{"formula": "tetragonal In2BAl2P5", "sg": "I-4m2, No. 119", "xc": "DFT-PBEsol", "hole effective mass (harmonic mean over directions) [m₀]": 0.253, "G_Hill [GPa]": 42.50, "VRH Young's modulus [GPa]": 109.5, "C11 [GPa]": 145.8, "C12 [GPa]": 39.68}
{"formula": "coesite (SiO2)", "sg": "C2/c", "case": "-2% biaxial strain in the (100) plane", "xc": "DFT-PBEsol", "hole effective mass (harmonic mean over directions) [m₀]": 3.250, "median optical transition energy [eV]": 12.86, "strain energy per atom [meV/atom]": 6.407, "direction-averaged in-plane stress σip (positive for tension) [GPa]": -4.138}
{"formula": "tetragonal CSe2", "sg": "P42/mnm, No. 136", "case": "at 3 GPa", "xc": "mTASK", "conduction-band effective mass [m₀]": 0.98}
{"formula": "rhombohedral Mg2NCl", "sg": "R-3m, No. 166", "xc": "DFT-PBEsol", "mean atomic volume [Å³/atom]": 13.8}